Computed values

Formula  Symmetry  System  Method  Remark  Result
monoclinic HfO2  -  iron substituting for hafnium (FeHf), charge +2, spin 3, about C1 symmetry, nucleus: Fe with 6 O at 1.80 to 2.21 Å, part of the defect and with the most spin  DFT-HSE06  a lower, rearranged state exists  local spin population from Voronoi analysis 3.632 electrons; atomic s spin population ρ_s (PAW sphere) 0.022 electrons; N_p↑ − N_p↓ in the atom's PAW sphere 0.024 electrons; d-projected spin magnetization within the atom's PAW sphere 3.555 electrons
diamond cubic Si  Fd-3m  N on Si's site next to a vacancy of Si, charge 0, spin 1/2, about Cs symmetry, nucleus: Si with 4 Si at 2.36 Å, 3.8 Å from the atom with the most spin  DFT-HSE06  -  local spin population from Voronoi analysis 0.036 electrons; atomic s spin population ρ_s (PAW sphere) 0.003 electrons; N_p↑ − N_p↓ in the atom's PAW sphere 0.013 electrons; d-projected spin magnetization within the atom's PAW sphere 0.001 electrons
beta-Si3N4  -  platinum substituting for silicon (PtSi), charge +1, spin 1/2, about Cs symmetry, nucleus: Pt with 4 N at 1.84 to 2.00 Å, part of the defect and with the most spin  PBEsol on HSE06 geometries  -  local spin population from Voronoi analysis 0.354 electrons
4H-SiC  P63mc  Cl on C's site next to interstitial H, 4H polytype, charge +1, spin 1/2, on the quasi-cubic site of C, about C1 symmetry, nucleus: Si with 4 C at 1.87 to 1.90 Å, 3.31 Å from the atom with the most spin  PBEsol on HSE06 geometries  -  local spin population from Voronoi analysis 0.017 electrons
α-quartz SiO2  No. 154  silicon–oxygen divacancy (VSi–VO), charge +1, spin 1/2, about C1 symmetry, nucleus: Si with 4 O at 1.60 to 1.64 Å, 4.33 Å from the atom with the most spin  DD-PBE0 on HSE06 geometries  this charge is never the stable one  local spin population from Voronoi analysis 0.000 electrons
Si2N2O  Cmc21  Zn on Si's site, charge 0, spin 1, about C1 symmetry, nucleus: Si with 1 O at 1.62 Å and 3 N at 1.71 to 1.74 Å, 1.74 Å from the atom with the most spin, mean of 2 alike  r2SCAN on HSE06 geometries  -  local spin population from Voronoi analysis -0.002 electrons
zinc-blende Si0.5Ge0.5  No. 216  interstitial silicon (Si(i)), an ordered alloy, charge -1, spin 1/2, about C1 symmetry, nucleus: Si with 1 Si at 2.37 Å and 3 Ge at 2.41 to 2.42 Å, 2.92 Å from the atom with the most spin  DFT-HSE06  the state is in doubt; probably depends on the cell's size  local spin population from Voronoi analysis 0.039 electrons; atomic s spin population ρ_s (PAW sphere) 0.013 electrons; N_p↑ − N_p↓ in the atom's PAW sphere 0.008 electrons; d-projected spin magnetization within the atom's PAW sphere 0.001 electrons
monoclinic ZrO2  No. 14  zirconium–oxygen divacancy (VZr–VO), charge -3, spin 1/2, on the O site with 3 Zr at a mean 2.09 Å, about C1 symmetry, nucleus: Zr with 7 O at 2.06 to 2.28 Å, 3.39 Å from the atom with the most spin  DFT-HSE06  -  local spin population from Voronoi analysis 0.011 electrons; atomic s spin population ρ_s (PAW sphere) 0.003 electrons; d-projected spin magnetization within the atom's PAW sphere 0.009 electrons